DFT results

| Crystal | Space group | Case | Functional | Remark | Result |
|---|---|---|---|---|---|
| WNiP | P31m | As substituting for P (3-fold site), 1 in 9 | TM | - | N(E) within ~0.4 eV of E_F 0.591 states/eV per atom |
| TaRhSi | Pnma | Ag substituting for Rh, 25% Ag | DFT (PBEsol) | - | N(E) within ~0.4 eV of E_F 0.455 states/eV per atom |
| Mg4AuO5 (magnesium gold oxide) | #87 | - | r2SCAN meta-GGA | - | N(E) within ~0.4 eV of E_F 0.107 states/eV per atom |
| Ba3TaSn2O9 | P2/m | neutral O vacancy (site 4 of 4), 30-atom cell | DFT-LDA | - | N(E) within ~0.4 eV of E_F 0.008 states/eV per atom |
| ScBiSe | P4/nmm | - | HSEsol | - | N(E) within ~0.4 eV of E_F 0.431 states/eV per atom |
| Mg3TiRh4 | R-3m | neutral Mg vacancy (next to 6 Mg and 8 Rh), 32-atom cell | HSE06 hybrid DFT | - | N(E) within ~0.4 eV of E_F 0.349 states/eV per atom |
| MnCo3Ga4 intermetallic | #123 | Fe(Co) (8-fold site), site fraction 1/12 | r2SCAN+rVV10 | doubtful: the cells may be in different spin or electronic states, so their differences needn't come from the stated change | N(E) within ~0.4 eV of E_F 0.440 states/eV per atom; spin polarization near the Fermi level -18.16 %; total spin moment m_s of the cell 11.22 Bohr magnetons |
| L21 TiCo2Al | - | W(Ti), site fraction 1/8 | DFT (PBEsol) | - | N(E) within ~0.4 eV of E_F 0.583 states/eV per atom; spin polarization near the Fermi level 36.64 %; total spin moment m_s of the cell 9.867 Bohr magnetons; highest spin moment of any atom 0.724 Bohr magnetons |
| MgCo4Ga3 intermetallic | #166 | Ge(Ga) (8-fold site), site fraction 1/12 | r2SCAN meta-GGA | - | N(E) within ~0.4 eV of E_F 0.375 states/eV per atom |
| FeRh2Se4 | P-1 | Cu substituting for Fe, 1 in 4 | HSE06 hybrid DFT | doubtful: the cells may be in different spin or electronic states, so their differences needn't come from the stated change | N(E) within ~0.4 eV of E_F 0.200 states/eV per atom; spin polarization near the Fermi level -29.94 %; total spin moment m_s of the cell 0.638 Bohr magnetons; highest spin moment of any atom 3.266 Bohr magnetons |
| Mn3SnGe2 (manganese tin germanide) | #191 | Al(Sn), site fraction 1/6 | vdW-DF2 | - | N(E) within ~0.4 eV of E_F 0.721 states/eV per atom; spin polarization near the Fermi level -0.30 %; total spin moment m_s of the cell 34.29 Bohr magnetons; highest spin moment of any atom 2.137 Bohr magnetons |
| AgSn5 | Fmmm | Cd substituting for Ag, 1 in 4 | r2SCAN meta-GGA | - | N(E) within ~0.4 eV of E_F 0.428 states/eV per atom |
| In3Ag5 intermetallic | #38 | - | r2SCAN meta-GGA | - | N(E) within ~0.4 eV of E_F 0.253 states/eV per atom; mixing enthalpy (reference states: Ag and In, both in space group P63/mmc) -43.90 meV/atom |
| Hf2WCr3 intermetallic | #166 | Zr(Hf), 6.25% Zr doping | r2SCAN+rVV10 | - | N(E) within ~0.4 eV of E_F 0.605 states/eV per atom |
| Mg2Si (magnesium silicide) | #189 | - | HISS | - | N(E) within ~0.4 eV of E_F 0.149 states/eV per atom |
| Ag3AsO4 | #218 | Cu(As), site fraction 1/4 | r2SCAN meta-GGA | doubtful | N(E) within ~0.4 eV of E_F 0.369 states/eV per atom; total spin moment m_s of the cell 4.002 Bohr magnetons; highest spin moment of any atom 0.929 Bohr magnetons |